Mo3VSe3Te5 in P3m1, neutral V-on-Se antisite (site 1 of 3), 36-atom cell, from the pure elements by SevenNet-0 (machine-learned potential) (remark: doubtful: it includes the strain energy of another functional's geometry) => ΔEf 3.23 eV